{"formula": "Ba2Y2O5", "sg": "C2/m", "xc": "r²SCAN+D3(BJ)-ATM", "average volume per atom [Å3/atom]": 17.2}
{"formula": "MgGe4O9", "sg": "C2", "xc": "DFT (PBEsol)", "average volume per atom [Å3/atom]": 11.5}
{"formula": "GaAlSSe2", "sg": "Cc", "case": "-3% biaxial strain in the (001) plane", "xc": "OFR2", "average volume per atom [Å3/atom]": 22.3}
{"formula": "cubic CrRu2Ga", "sg": "Fm-3m, No. 225", "xc": "PET-OMat-S (machine-learned potential)", "average volume per atom [Å3/atom]": 13.4}
{"formula": "trigonal Nb2CuCS2", "sg": "P3m1, No. 156", "case": "-1% (11-20) biaxial strain", "xc": "r²SCAN+SOC", "average volume per atom [Å3/atom]": 14.5}
{"formula": "trigonal In2AlNSb2", "sg": "P3m1, No. 156", "case": "pressure: 4 GPa", "xc": "HSE12s", "average volume per atom [Å3/atom]": 24.1}
{"formula": "CaSe2", "sg": "I4/mcm", "xc": "PET-MAD-S 1.6 (machine-learned potential)", "average volume per atom [Å3/atom]": 24.5}
{"formula": "YSc2InN", "sg": "P4/mmm", "xc": "MS-B86bl", "average volume per atom [Å3/atom]": 19.6}
{"formula": "Ba4H4At3I", "sg": "I4mm", "xc": "SCAN+rVV10", "average volume per atom [Å3/atom]": 29.6}
{"formula": "orthorhombic FeNi5", "sg": "Cmmm, No. 65", "xc": "DFT (PBEsol)", "average volume per atom [Å3/atom]": 10.5}
{"formula": "rhombohedral BaCaS2", "sg": "R-3m, No. 166", "xc": "r²SCAN-L", "average volume per atom [Å3/atom]": 27.4}
{"formula": "tetragonal Nb3Mo2Rh", "sg": "P4/mmm, No. 123", "xc": "PET-OMAD-S (machine-learned potential)", "average volume per atom [Å3/atom]": 16.1}